N12 predicts that Cs4Na2SbP (P-6m2) has an electron effective mass of 0.13 electron masses. HSE06 gives SrPdSb2O6 (R3) (with the lattice vectors of SrPdBi2O6) an electron effective mass of 1.09 electron masses. LDA gives BiO2 (C2/c) (+2% biaxial strain in the (001) plane) an electron effective mass of 0.63 electron masses. rVV10 predicts that C20H17N3O3 (P1) (at p = 4 GPa) (remark: doubtful: the cell isn't fully relaxed) has an electron effective mass of 5.46 electron masses. LDA gives AuAlTe2 (I-42d) an electron effective mass of 0.05 electron masses. When Kr (solid, Fm-3m) at ambient pressure is measured, the electron mass is 0.5 m_e (from Wannier series of methyl iodide impurity, impurity absorption spectra). LDA gives krypton (Fm-3m) (at p = 1.5 GPa) an electron effective mass of 0.41 electron masses. PBEsol gives InAl4P4As (I-4) (remark: doubtful) an electron effective mass of 0.33 electron masses. rVV10 gives C10Cl4N4S4 (P21/c) an electron effective mass of 3.61 electron masses. r²SCAN gives Ga2In2Te5Se (P1) an electron effective mass of 0.14 electron masses. PBEsol gives Pb5Se4Te (R3m) an electron effective mass of 0.57 electron masses. PBEsol+D3(BJ)-ATM predicts that germanium(IV) selenide (I-42d) (at p = 2 GPa) (remark: doubtful: it relaxed to a cell whose proportions differ from the given one's by over 8%) has an electron effective mass of 0.34 electron masses. r²SCAN predicts that Be4ZnS5 (I-4m2) (remark: doubtful) has an electron effective mass of 0.43 electron masses. HSE06 gives Na4SO5 (I4) an electron effective mass of 0.51 electron masses. r2SCAN+rVV10 gives C5H12Se4 (I-4) an electron effective mass of 1.15 electron masses. PBEsol+D3(BJ) gives NaCuBi2O2S2 (P-4m2) an electron effective mass of 0.22 electron masses. r²SCAN predicts that Mg2LaTaO6 (R-3) (remark: doubtful) has an electron effective mass of 1.57 electron masses.